Calculated properties

formula	symmetry	method	remark	n-type Fermi-level limit below the conduction band edge [eV]
SrCuSeF	P4/nmm, #129	r2SCAN with HSE06 band edges	-	1.69
C11H10O3	P21	r2SCAN+rVV10 with HSE06 band edges	-	0.61
BaMgO$_2$	Cmcm, #63	r2SCAN with HSE06 band edges	-	-0.23
KInBr$_3$	P$\bar{3}$, #147	r2SCAN+rVV10 with HSE06 band edges	-	0.66
SrAgSF	P4/nmm, #129	r2SCAN with HSE06 band edges	The perfect crystal gains by a distortion that a defect or a carrier set off in another calculation, so it is probably unstable at 0 K, and these numbers are for the undistorted form	1.12
ZnC6H2O4N2·2H2O	P-1	r2SCAN+rVV10 with HSE06 band edges	only lower bounds	0.01
Rb$_2$Na$_3$ReO$_6$	C2/m, #12	r2SCAN with HSE06 band edges	only lower bounds	-0.18
BaY$_2$Si$_2$O$_7$F$_2$	P$\bar{1}$, #2	r2SCAN with HSE06 band edges	only lower bounds	1.26
Ag$_2$HfF$_6$	P$\bar{6}$2m, #189	r2SCAN with HSE06 band edges	-	2.16
Cs2RbInP2	Ibam	r2SCAN+rVV10 with HSE06 band edges	-	-0.19
CsLiCN$_2$	P2/c, #13	r2SCAN with HSE06 band edges	-	1.09
C6H4N4O3Zn	P21/c	r2SCAN+rVV10 with HSE06 band edges	-	1.97